Computed values

At the DD-RSH-CAM level, carbon substituting for nitrogen (C_N) in beta-silicon nitride (2c site, 3-fold coordinated by silicon, average site–Si distance 1.73 Å) shows a nearest-neighbour C–N distance, charge state +1 of 1.67 angstrom, a displacement of C from the lattice site in charge state +1 of 0.63 angstrom, a nearest-neighbour C–Si distance, charge state 0 of 1.82 angstrom, a displacement of C from the lattice site in charge state 0 of 0.00 angstrom, a nearest-neighbour C–Si distance, charge state -1 of 1.74 angstrom and a displacement of C from the lattice site in charge state -1 of 0.00 angstrom.